Within r²SCAN+rVV10, the reaction RuO4 → RuO3* + O* at a full inhibitor layer of CF3COOH (bound by CF3COOH → C2O2F3* + ½ H2; 6.3 per nm²), less one molecule per cell, on bare Ru(0001) slab (1.57 nm² of surface per supercell) (remark: not checked against measurements; the inhibitors move aside, over an unknown barrier) is found to have an E(adsorbed products) − E(separated reactants) of -4.93 eV. The reaction MoO2(acac)2 → MoO(acac)2* + O* (MoO2(acac)2 = bis(acetylacetonato)dioxomolybdenum) at a full inhibitor layer of aniline (bound by aniline → C6H6N* + ½ H2; 2.6 per nm²) on bare Mo(110) slab (1.54 nm² of surface per supercell) was studied in rev-vdW-DF2//r²SCAN+rVV10 (remark: not checked against measurements), where its E(adsorbed products) − E(separated reactants) equals -1.39 eV.